DFT results

At the r2SCAN+U level, NiPtO4 (Cmmm) shows a mean phonon frequency (Ni) of 253 cm-1, a mean phonon frequency (Pt) of 208 cm-1 and a mean phonon frequency (O) of 486 cm-1.
According to r2SCAN+U, NiO24P6Ti4 (R-3, #148) (at 600 K) has a frequency below which heat is carried in 100 nm grains (50%) of 74 cm-1 and a frequency below which heat is carried in 100 nm grains (90%) of 378 cm-1.
According to DFT-r2SCAN, CaCu2O4 (I41/a) has a mean on site force constant (Ca) of 120 N/m, a mean on site force constant (Cu) of 409 N/m and a mean on site force constant (O) of 226 N/m.
At the DFT-r2SCAN level, Y3AlO6 (Cmc21) (remark: signs depend on the cell's orientation) shows an ions' part of the Pockels coefficient (r23) of -0.93 pm/V, an ions' part of the Pockels coefficient (r33) of 0.59 pm/V, an ions' part of the Pockels coefficient (r51) of -0.63 pm/V, an ions' part of the Pockels coefficient (r13) of -0.41 pm/V and an ions' part of the Pockels coefficient (r42) of -0.19 pm/V.
According to DFT-r2SCAN, CdS5Zn4 (P3m1, #156) (at 300 K) has a frequency below which heat is carried (50%) of 48 cm-1 and a frequency below which heat is carried (90%) of 99 cm-1.
At the DFT-r2SCAN level, Cl2H12Sr7 (P-6, #174) shows a static dielectric constant of 9.
According to DFT-r2SCAN, antifluorite Li2Te (Fm-3m) has a highest polar longitudinal frequency of 334 cm-1.
At the r2SCAN+rVV10 level, C12H6N2O4Pb (Pmn21) (remark: without LO-TO splitting) shows a highest zone-center phonon of 3231 cm-1.